Task: estimate the GGA-PBEsol result for Sr2Sb2O2Te3 (C2/m).
Answer: formation enthalpy -1.40 eV per atom

Q: What does r²SCAN give for rhombohedral Al2CuNi2 (R3m)?
A: The formation enthalpy is -0.24 eV per atom.

Q: What does PET-OMat-S (machine-learned potential) give for monoclinic Ni3CoZr4Si4 (Pm)?
A: The formation enthalpy is -0.89 eV per atom.

Q: What does r2SCAN+D4 give for orthorhombic ordered GaSe0.75S0.25 (Pmc2_1)?
A: The formation enthalpy is -0.71 eV per atom.